Computed values

With revTPSS, we obtain for In3Au4Sn (space group Im-3m, #229) (remark: doubtful: it includes the strain energy of another functional's geometry) a ΔE_f of -0.08 eV/atom.
Calculations on C15 TaV2 (space group Fd-3m, #227) with LAK yield a DOS within ~0.2 eV of E_F of 1.659 states/eV per atom.
With BEEF-vdW, we obtain for Cd4SSe2Te (space group Amm2) a V/N of 31.1 Å³/atom.
With PBEsol, we obtain for ZnCdSn2P3Sb (space group P1, #1) (with the lattice vectors of MgZnSn2P3Sb) a computed E_g (direct) of 0.192 eV.
With r2SCAN, we obtain for LaPt5 (space group P6/mmm) a DOS within ~0.2 eV of E_F of 0.606 states/eV per atom.
Calculations on NaHClBr (space group Cm) (+1.5% biaxial strain in the (100) plane, other dimensions held) with PBEsol yield a computed E_g (direct) of 4.577 eV.
With HSE06, we obtain for FrK2I2Cl (space group Cm, #8) a computed band gap of 4.57 eV.
Calculations on AgMnInSe3 (space group P1, #1) with PET-OMat-S (machine-learned potential) yield an arithmetic mean of the Voigt and Reuss shear moduli of 12.09 GPa, a polycrystalline Young's modulus (Hill) of 33.28 GPa, a Γ-point frequency of the computational cell's topmost phonon branch of 217.8 cm^-1, a Poisson's ratio from the Hill-averaged bulk and shear moduli of 0.376, a longitudinal wave speed c_L in a polycrystal of 3.445 km/s and a transverse wave speed c_T in a polycrystalline solid of 1.534 km/s.